Calculated properties

When an inhibitor layer of pyridine (bound by pyridine → C5H4N* + ½ H2) on clean (100) surface of TiN (1.78 nm² cell, 0.6 molecules per nm²) is calculated with r²SCAN+rVV10 (remark: its electronic state is in doubt), the average C-Ti distance in the surface bonds is 2.22 angstrom, the average N-Ti distance in the surface bonds is 2.21 angstrom, the mean fragment charge (Bader) for the largest adsorbed piece of a molecule is -0.65 e and the shift in the slab cell's dipole moment on inhibitor coverage, relative to the uninhibited surface (positive end towards vacuum counted as positive) is 0.03 e Å.